Computed values

Formula	Case	Method	Length of the forming H–H bond [Å]	Forming H···H Mayer bond order
TS of the protolysis AlH(CH3)2(g) + N2H4(g) → Al(NH2NH)(CH3)2(g) + H2(g)	S = 0 pathway	ωB97X-D3(BJ)	1.00	0.49
TS of the protolysis SiH2Cl2(g) + HI(g) → SiHCl2I(g) + H2(g)	S = 0 pathway	ωB97X-D3(BJ)	0.91	0.44